We ran DD-PBE0 on HSE06 geometries on Be on B's site next to Mg on B's site in BN in F-43m (charge -1, spin 1/2, about Cs symmetry, nucleus: N with 3 B at 1.53 to 1.54 Å and 1 Be at 1.67 Å, 2.42 Å from the atom with the most spin) and found that its isotropic ¹⁴N hyperfine coupling a is 12.5 MHz, its axial ¹⁴N hyperfine coupling b (A∥ = a + 2b) is 7.48 MHz, its quadrupole coupling eQVzz/h of ¹⁴N is -1.01 MHz and its net spin on the atom (in its Voronoi cell) is 0.122 electrons.

We ran DD-PBE0 on HSE06 geometries on the Zn<sub>Al</sub> defect in AlN (aluminum nitride) (charge 0, spin 1/2, about C3v symmetry, nucleus: N with 4 Al at 1.89 to 1.90 Å, 2.92 Å from the atom with the most spin, mean of 3 alike) and found that its isotropic ¹⁴N hyperfine coupling a is 2.51 MHz, its axial ¹⁴N hyperfine coupling b (A∥ = a + 2b) is 2.45 MHz, its quadrupole coupling eQVzz/h of ¹⁴N is 0.27 MHz and its net spin on the atom (in its Voronoi cell) is 0.043 electrons.